Simulation summary

According to PBE0-D3(BJ)//ωB97X-D3(BJ), gas-phase negative ion formation via e⁻ + MoH2F → MoHF⁻ + H (remark: not checked against measurements) has a 0 K thermochemical limit for the reaction of 1.21 eV. At the CCSD(T)//ωB97X-D3(BJ) level, gas-phase negative ion formation via e⁻ + GaH2Br → GaHBr⁻ + H (remark: not checked against measurements) shows a 0 K thermochemical limit for the reaction of 1.23 eV. According to PBE0-D3(BJ)//ωB97X-D3(BJ), ion-pair production in the gas phase (e + SnH(NH2)2 → Sn(NH2)2⁺ + H⁻ + e) (remark: not checked against measurements) has a 0 K thermochemical limit for the reaction of 8.84 eV. According to ωB97M-V//ωB97X-D3(BJ), the gas-phase dissociative ionization e⁻ + NiF3 → NiF2 + F⁺ + 2 e⁻ (remark: not checked against measurements) has a 0 K thermochemical limit for the reaction of 19.23 eV. According to PBE0-D3(BJ)//ωB97X-D3(BJ), the gas-phase dissociative electron attachment e⁻ + GaCl(NEtMe) → GaCl + NEtMe⁻ (remark: not checked against measurements) has a 0 K thermochemical limit for the reaction of 0.32 eV. According to r2SCAN-D4//ωB97X-D3(BJ), the gas-phase ion-pair formation e⁻ + Zr(NCO)(OMe)3 → Zr(OMe)3⁺ + NCO⁻ + e⁻ (remark: not checked against measurements) has a 0 K thermochemical limit for the reaction of 7.62 eV. At the ωB97M-V//ωB97X-D3(BJ) level, the gas-phase DEA channel Cu(NH2)2 + e⁻ → Cu(NH2) + NH2⁻ (remark: not checked against measurements; the double hybrid and the other functionals disagree) shows a 0 K thermochemical limit for the reaction of 1.98 eV. At the r2SCAN-D4//ωB97X-D3(BJ) level, the gas-phase dissociative electron attachment e⁻ + SiH3(NEtMe) → SiH3⁻ + NEtMe (remark: not checked against measurements) shows a 0 K thermochemical limit for the reaction of 2.14 eV. At the B2GP-PLYP-D3(BJ)//ωB97X-D3(BJ) level, the gas-phase dissociative ionization e⁻ + GaHMe2 → GaHMe⁺ + CH3 + 2 e⁻ (remark: not checked against measurements) shows a 0 K thermochemical limit for the reaction of 9.56 eV. According to ωB97M-V//ωB97X-D3(BJ), the process MoO2ClI(g) + e⁻ → MoO2Cl(g) + I⁺(g) + 2e⁻ (remark: not checked against measurements; includes a large, rough spin-orbit shift) has a 0 K thermochemical limit for the reaction of 12.96 eV. According to PBE0-D3(BJ)//ωB97X-D3(BJ), the gas-phase dissociative ionization e⁻ + ZrCpBr → ZrBr⁺ + Cp + 2 e⁻ (remark: not checked against measurements) has a 0 K thermochemical limit for the reaction of 11.50 eV. According to B2GP-PLYP-D3(BJ)//ωB97X-D3(BJ), dissociative ionization of gas-phase InHF2 by electron impact to give InF2⁺ + H + 2e⁻ (remark: not checked against measurements) has a 0 K thermochemical limit for the reaction of 11.87 eV.